First-principles data

When orthorhombic La2Sc3P4As [Imm2] (biaxially strained by +2.4% in the (010) plane) is calculated with r2SCAN, the longest distance from As to its first shell of neighbours is 3.050 Å and the strain normal to the (010) plane is -0.974 %.
We ran DD-r²SCANH on rhombohedral InGaZnO4 [R3m] and found that its computed smallest direct gap is 3.717 eV. Experimentally, InGaZnO4 (R-3m) has a band gap of 3.5 eV (single crystal).
When orthorhombic TiNb2RuN2 [Imm2] is calculated with MS-PBEl, the density of states within about 0.2 eV of the Fermi level is 0.462 states/eV per atom.
When rhombohedral Nb2Cr3Mo [R-3m] (biaxially strained by -1% in the (0001) plane) is calculated with LDA, the density of states within about 0.2 eV of the Fermi level is 1.205 states/eV per atom.
When B3 MgSe (under biaxial strain of +3% in the (001) plane, other dimensions fixed) is calculated with PET-OMat-S (machine-learned potential), the energy relative to the unstrained cell is 13.62 meV/atom and the mean in-plane stress, positive in tension is 2.540 GPa.
When cubic LiYPdSn [F-43m] is calculated with PBEsol (remark: doubtful), the mean electron mass is 0.64 electron masses.
We ran PBEsol+U on MgVO2 [C2/m] (+2% uniaxial strain along [100]) and found that its net moment is 0.00 μB per atom.
When tetragonal MoO2 (strained +2.4% in shear between [110] and [001]) is calculated with SevenNet-l3i5 (machine-learned potential), the lowest optical phonon at the zone centre (negative if imaginary) is 124.0 cm⁻¹.
When monoclinic Pt2Ge2TeS [P21] (at p = 5 GPa) is calculated with PBE0-1/3+SOC, the volume is 18.0 Å³ per atom.
When orthorhombic FeNiCo2Ge8 [Immm] is calculated with OFR2, the density of states within about 0.4 eV of the Fermi level is 0.434 states/eV per atom.
We ran HSE06 on tetragonal SrGaN [P4/nmm] (remark: without LO-TO splitting) and found that its top optical phonon is 721 cm⁻¹.
We ran OFR2 on orthorhombic HfGe [Pnma] and found that its volume is 17.8 Å³ per atom.
We ran r2SCAN on Ti2C [P-3m1] and found that its volume is 13.3 Å³ per atom.
We ran PET-MAD-S 1.6+D3(BJ) (machine-learned potential) on monoclinic In3P2As [Cm] and found that its shear modulus (Hill average) is 27.39 GPa, its Young's modulus (Hill average) is 71.86 GPa, its Poisson's ratio (Hill average) is 0.312, its Vickers hardness (empirical estimate) is 4.135 GPa, its longitudinal speed of sound in a polycrystal is 4.442 km/s and its transverse speed of sound in a polycrystal is 2.322 km/s.
We ran HSE06 on CoGaSn [F-43m] (remark: doubtful: it includes the strain energy of another functional's geometry) and found that its energy of formation is 0.07 eV per atom.
We ran SevenNet-0 (machine-learned potential) on monoclinic BaCuAuF6 [C2] and found that its energy of formation is -2.08 eV per atom.
When Ca3SSe2 [Immm] is calculated with PET-OMAD-S (machine-learned potential), the shear modulus (Hill average) is 34.89 GPa, the Young's modulus (Hill average) is 85.79 GPa, the Poisson's ratio (Hill average) is 0.230, the longitudinal speed of sound in a polycrystal is 5.298 km/s, the transverse speed of sound in a polycrystal is 3.139 km/s and the elastic Debye temperature is 357.6 K.
We ran PBEsol+D3(BJ) on orthorhombic CaS3 [Aea2] and found that its hole mass (harmonic mean over directions) is 0.554 m_e.
When Ca2HgCuP2 [P-6m2] is calculated with vdW-DF2 (remark: doubtful: it relaxed to a cell whose proportions differ from the given one's by over 8%), the lowest optical phonon at the zone centre (negative if imaginary) is -43.22 cm⁻¹.
We ran PET-MAD-S 1.6 (machine-learned potential) on tetragonal CsLiHgS2 [I-4m2] and found that its elastic constant C44 is 12.59 GPa, its Poisson's ratio (Hill average) is 0.251, its longitudinal speed of sound in a polycrystal is 3.016 km/s, its transverse speed of sound in a polycrystal is 1.740 km/s and its elastic Debye temperature is 193.8 K.
We ran r²SCAN+D3(BJ) on cinnabar-type HgSe and found that its energy of formation is -0.26 eV per atom. In the lab, HgSe (α, F-43m) shows a formation enthalpy of -57 kJ/mol (298.15 K, third-law evaluation, uncertainty 20, torsion-effusion vapour pressure).
When Ca2BiSbO6 [R-3] is calculated with vdW-DF (remark: without LO-TO splitting), the top optical phonon is 574 cm⁻¹.
We ran HSE06+D3 on orthorhombic S [Cmme] (at p = 1 GPa) and found that its lowest optical phonon at the zone centre (negative if imaginary) is 60.98 cm⁻¹.
When Ta5As2P3 [P-6m2] is calculated with PBEsol (remark: doubtful), the resistivity at 300 K is 21.2 μΩ cm.